DFT results

When the reaction Rh(acac)3* → Rh(CH3C(O)CHC(CH2)O)(acac)2* + H* on Rh(111) precovered with 15.9 Si per nm² (1.57 nm² cell, acac: acetylacetonate) is calculated with rev-vdW-DF2, the d(C–H) at the transition state for the bond being cleaved is 1.63 Å, the absolute value of the transition-state imaginary frequency, frozen slab is 955 1/cm, the net QTAIM charge on the adsorbate in the transition state is -0.44 e and the zero-point vibrational energy correction to the forward reaction barrier is -0.18 eV.
When *CH<sub>3</sub>C(CH<sub>2</sub>)CH<sub>2</sub> + *O → *CH<sub>3</sub>C(CH)CH<sub>2</sub> + *OH on Mo(110) is calculated with rev-vdW-DF2, the d(C–H) at the transition state for the bond being cleaved is 1.55 Å, the H-O bond length in the transition state (forming bond) is 1.22 Å, the absolute value of the transition-state imaginary frequency, frozen slab is 1428 1/cm, the net QTAIM charge on the adsorbate in the transition state is -1.82 e and the zero-point vibrational energy correction to the forward reaction barrier is -0.13 eV.
When CH<sub>2</sub>CHCHCH* → CH<sub>2</sub>CHCCH* + H* on Ru(10-15) is calculated with rev-vdW-DF2, the d(C–H) at the transition state for the bond being cleaved is 1.56 Å, the absolute value of the transition-state imaginary frequency, frozen slab is 836 1/cm, the net QTAIM charge on the adsorbate in the transition state is -0.78 e and the zero-point vibrational energy correction to the forward reaction barrier is -0.10 eV.
When surface decomposition of Ni(CH<sub>2</sub>CHCH<sub>2</sub>)* to Ni(CH<sub>2</sub>CCH<sub>2</sub>)* + H* on the Si termination of NiSi<sub>2</sub>(111) is calculated with rev-vdW-DF2 (remark: the barrier may be too low, as DFT didn't follow the whole path), the d(C–H) at the transition state for the bond being cleaved is 2.04 Å, the absolute value of the transition-state imaginary frequency, frozen slab is 469 1/cm, the net QTAIM charge on the adsorbate in the transition state is -0.91 e and the zero-point vibrational energy correction to the forward reaction barrier is -0.20 eV.
We ran rev-vdW-DF2 on the reaction (MeCp)* + O* → cyclo[C(CH2)CHCHCHCH]* + OH* on Ir(211) and found that its d(C–H) at the transition state for the bond being cleaved is 1.36 Å, its H-O bond length in the transition state (forming bond) is 1.35 Å, its absolute value of the transition-state imaginary frequency, frozen slab is 1648 1/cm, its net QTAIM charge on the adsorbate in the transition state is -0.73 e and its zero-point vibrational energy correction to the forward reaction barrier is -0.16 eV.
When hydrogen loss from adsorbed CH<sub>2</sub> (CH<sub>2</sub>* → CH* + H*) on the Si/Ti-terminated C54-TiSi<sub>2</sub>(131) slab with bulk axes a < b < c is calculated with rev-vdW-DF2, the d(C–H) at the transition state for the bond being cleaved is 1.66 Å, the absolute value of the transition-state imaginary frequency, frozen slab is 1079 1/cm, the net QTAIM charge on the adsorbate in the transition state is -1.52 e and the zero-point vibrational energy correction to the forward reaction barrier is -0.12 eV.
We ran rev-vdW-DF2 on CH<sub>3</sub>CHC(O)CHCHCHCH* → CH<sub>2</sub>CHC(O)CHCHCHCH* + H* on Ni(111) and found that its d(C–H) at the transition state for the bond being cleaved is 1.48 Å, its absolute value of the transition-state imaginary frequency, frozen slab is 895 1/cm, its net QTAIM charge on the adsorbate in the transition state is -1.10 e and its zero-point vibrational energy correction to the forward reaction barrier is -0.16 eV.
When the reaction cyclo[CH2CH2CH2CHCHCH]* → chd* + H* on Si-terminated tetragonal MoSi2(112) (chd: 1,3-cyclohexadiene) is calculated with rev-vdW-DF2 (remark: the barrier may be too low, as DFT didn't follow the whole path), the d(C–H) at the transition state for the bond being cleaved is 1.84 Å, the absolute value of the transition-state imaginary frequency, frozen slab is 328 1/cm, the net QTAIM charge on the adsorbate in the transition state is -0.84 e and the zero-point vibrational energy correction to the forward reaction barrier is -0.17 eV.
When the reaction (Cp)* → cyclo[CCHCHCHCH]* + H* on Si-terminated NbSi2(10-12) is calculated with rev-vdW-DF2, the d(C–H) at the transition state for the bond being cleaved is 1.53 Å, the absolute value of the transition-state imaginary frequency, frozen slab is 1019 1/cm, the net QTAIM charge on the adsorbate in the transition state is -1.00 e and the zero-point vibrational energy correction to the forward reaction barrier is -0.16 eV.
When the reaction HN(CH3)2* → CH3NHCH2* + H* on Si-terminated CoSi2(111) is calculated with rev-vdW-DF2, the d(C–H) at the transition state for the bond being cleaved is 1.49 Å, the absolute value of the transition-state imaginary frequency, frozen slab is 882 1/cm, the net QTAIM charge on the adsorbate in the transition state is -0.27 e and the zero-point vibrational energy correction to the forward reaction barrier is -0.15 eV.
When formation of cyclo[CCCH<sub>2</sub>CHCHCHCHCH]* and H* from cyclo[CCHCH<sub>2</sub>CHCHCHCHCH]* on the Cu(111) facet is calculated with rev-vdW-DF2, the d(C–H) at the transition state for the bond being cleaved is 1.69 Å, the absolute value of the transition-state imaginary frequency, frozen slab is 1079 1/cm, the net QTAIM charge on the adsorbate in the transition state is -0.75 e and the zero-point vibrational energy correction to the forward reaction barrier is -0.18 eV.
We ran rev-vdW-DF2 on conversion of the ring species cyclo[CH<sub>2</sub>CH<sub>2</sub>CH<sub>2</sub>CHCH]* to cyclo[CH<sub>2</sub>CH<sub>2</sub>CHCHCH]* with release of H* onto Al/Ir-terminated IrAl(110) and found that its d(C–H) at the transition state for the bond being cleaved is 1.51 Å, its absolute value of the transition-state imaginary frequency, frozen slab is 736 1/cm, its net QTAIM charge on the adsorbate in the transition state is -0.19 e and its zero-point vibrational energy correction to the forward reaction barrier is -0.13 eV.
When the reaction CHC* → C2* + H* on Si-terminated TiSi(210) (axes b < c < a) is calculated with rev-vdW-DF2, the d(C–H) at the transition state for the bond being cleaved is 1.52 Å, the absolute value of the transition-state imaginary frequency, frozen slab is 1079 1/cm, the net QTAIM charge on the adsorbate in the transition state is -1.94 e and the zero-point vibrational energy correction to the forward reaction barrier is -0.15 eV.
When decomposition of surface-bound CH<sub>2</sub>C(CH<sub>2</sub>)CCH to CH<sub>2</sub>C(CH)CCH* and H* on Ru/Si-terminated CsCl-type RuSi (110) is calculated with rev-vdW-DF2, the d(C–H) at the transition state for the bond being cleaved is 1.71 Å, the absolute value of the transition-state imaginary frequency, frozen slab is 692 1/cm, the net QTAIM charge on the adsorbate in the transition state is -1.73 e and the zero-point vibrational energy correction to the forward reaction barrier is -0.15 eV.
We ran rev-vdW-DF2 on HCHO* ⟶ HCO* + H* at the Ni-terminated (100) facet of δ-phase Ni<sub>2</sub>Si (lattice constants b < a < c) and found that its d(C–H) at the transition state for the bond being cleaved is 1.51 Å, its absolute value of the transition-state imaginary frequency, frozen slab is 713 1/cm, its net QTAIM charge on the adsorbate in the transition state is -0.38 e and its zero-point vibrational energy correction to the forward reaction barrier is -0.13 eV.
When surface decomposition of CH<sub>3</sub>CH* to CH<sub>3</sub>C* + H* on the Al termination of RuAl(100) is calculated with rev-vdW-DF2, the d(C–H) at the transition state for the bond being cleaved is 1.93 Å, the absolute value of the transition-state imaginary frequency, frozen slab is 590 1/cm, the net QTAIM charge on the adsorbate in the transition state is -1.73 e and the zero-point vibrational energy correction to the forward reaction barrier is -0.14 eV.
We ran rev-vdW-DF2 on CH<sub>2</sub>N* dissociation to HCN* + H* on the RhAl(110) surface exposing both Al and Rh and found that its d(C–H) at the transition state for the bond being cleaved is 1.55 Å, its absolute value of the transition-state imaginary frequency, frozen slab is 730 1/cm, its net QTAIM charge on the adsorbate in the transition state is -0.95 e and its zero-point vibrational energy correction to the forward reaction barrier is -0.17 eV.
We ran rev-vdW-DF2 on the dissociation of cyclo[C(CH)CCHCHCH]* into cyclo[C(CH)CCCHCH]* and H* on the Si-terminated PtSi(011) surface (axes b < a < c) and found that its d(C–H) at the transition state for the bond being cleaved is 1.67 Å, its absolute value of the transition-state imaginary frequency, frozen slab is 1094 1/cm, its net QTAIM charge on the adsorbate in the transition state is -1.47 e and its zero-point vibrational energy correction to the forward reaction barrier is -0.22 eV.
We ran rev-vdW-DF2 on CH<sub>2</sub>NCH<sub>2</sub>* dissociation to CH<sub>2</sub>NCH* + H* on the CoAl(110) surface exposing both Al and Co and found that its d(C–H) at the transition state for the bond being cleaved is 1.61 Å, its absolute value of the transition-state imaginary frequency, frozen slab is 730 1/cm, its net QTAIM charge on the adsorbate in the transition state is -1.15 e and its zero-point vibrational energy correction to the forward reaction barrier is -0.15 eV.